DFT results

Calculations on VZn3 (P63/mmc, hexagonal) with WC yield a density of states within about 0.2 eV of the Fermi level of 0.535 states/eV per atom, a spin polarisation near the Fermi level of 18.94 % and a largest spin moment on one atom of 0.771 μB. With LDA, we obtain for Ti4TaCu3 (P4/mmm, tetragonal) (remark: doubtful: it includes the strain energy of another functional's geometry) a formation energy of -0.03 eV per atom. Calculations on Na4BaAs2 (R-3m, rhombohedral) with vdW-DF-cx yield an electron effective mass of 0.08 electron masses. With SevenNet-0+D3(BJ) (machine-learned potential), we obtain for YHfSbO6 (P312, trigonal) a shear modulus (Hill average) of 64.69 GPa, a Young's modulus (Hill average) of 168.8 GPa, an elastic constant C11 of 272.0 GPa, an elastic constant C12 of 135.4 GPa, an elastic constant C13 of 99.89 GPa and an elastic constant C33 of 155.4 GPa. With HSE06, we obtain for Ba2PbS3 (P-3m1, trigonal) a computed smallest direct gap of 2.789 eV. Calculations on Co4PtAl5 (P4/mmm, tetragonal) with WC yield a density of states within about 0.2 eV of the Fermi level of 0.350 states/eV per atom. With r2SCAN, we obtain for AuF3 (P6322) (remark: without LO-TO splitting) a highest zone-center phonon of 500 cm⁻¹. With r2SCAN+rVV10+SOC, we obtain for Sr4Te3 (R-3m) (+2% uniaxial strain along [11-20]) a volume of 41.1 Å³ per atom. Calculations on WRu3N4 (P3m1, trigonal) with PET-OMat-S (machine-learned potential) yield a shear modulus (Hill average) of 133.6 GPa, a Young's modulus (Hill average) of 348.7 GPa, an elastic constant C11 of 447.8 GPa, an elastic constant C12 of 178.3 GPa, an elastic constant C13 of 223.8 GPa and an elastic constant C33 of 564.2 GPa. Calculations on CuAgZnGeS4 (I-4) (+3.38% shear strain between [110] and [001]) with PBEsol+D3(BJ) yield a computed smallest direct gap of 0.366 eV. With PBEsol, we obtain for KNaTl2I4 (P2/m, monoclinic) (remark: without LO-TO splitting) a highest zone-center phonon of 126 cm⁻¹. Calculations on L21 TiCu2Al (+1.6% biaxial (001) strain at constant perpendicular cell length) with PBEsol yield a lowest optical phonon at the zone centre (negative if imaginary) of 132.5 cm⁻¹. With r2SCAN, we obtain for ZrZnSi (P-6m2) a density of states within about 0.2 eV of the Fermi level of 0.136 states/eV per atom, a Drude plasma energy (mean over directions) of 2.384 eV, a Drude plasma energy (in the basal plane) of 2.280 eV, a Drude plasma energy (along c) of 2.579 eV, a resistivity times mean free path, ρλ (mean over directions) of 47.96 10⁻¹⁶ Ω m² and a resistivity times mean free path, ρλ (in the basal plane) of 51.46 10⁻¹⁶ Ω m². Calculations on VPd (P4/nmm) with MS-PBEl yield a volume of 14.1 Å³ per atom. Calculations on RuIn3 (P42/mnm) (+2% biaxial strain in the (110) plane) with PBEsol (remark: without LO-TO splitting) yield a highest zone-center phonon of 256 cm⁻¹. With HSE06, we obtain for Ta2NbAu (P4/mmm, tetragonal) a volume of 17.7 Å³ per atom. With r2SCAN, we obtain for In2Ga5P3Bi4 (R3m, rhombohedral) (at the lattice parameters of In2Ga5P3Sb4) a mean distance to the nearest neighbour of 2.526 Å and a mean distance from the Bi site to its 4 nearest neighbours of 2.654 Å. Calculations on RhIn2 (P4/mmm, tetragonal) with PBEsol (remark: doubtful) yield a density of states within about 0.2 eV of the Fermi level of 0.485 states/eV per atom. With PBEsol+D3(BJ), we obtain for Ba3BPO3 (P63/mmc) a formation energy of -2.51 eV per atom. With r2SCAN, we obtain for Ti3VCN3 (P4mm, tetragonal) a density of states within about 0.2 eV of the Fermi level of 0.482 states/eV per atom. With PBEsol, we obtain for ordered AgI0.75Cl0.25 (Pm-3m, cubic) a density of 6.940 g/cm³, a mean distance to the nearest neighbour of 2.938 Å, a lattice constant a of 5.875 Å, a mean distance from Cl to its 6 nearest neighbours of 2.938 Å and a mean distance from I to its 6 nearest neighbours of 2.938 Å. Calculations on ZnHgAl (P4/nmm, tetragonal) with r2SCAN+D3(BJ) (remark: doubtful) yield a density of states within about 0.4 eV of the Fermi level of 0.279 states/eV per atom. With HSE12s, we obtain for AgZr2Al (P4/mmm, tetragonal) (at the lattice parameters of MgZr2Al) a computed band gap of 0.00 eV. Calculations on BeHg3Se2Te2 (Cmm2, orthorhombic) with GAM (remark: without LO-TO splitting) yield a highest zone-center phonon of 416 cm⁻¹.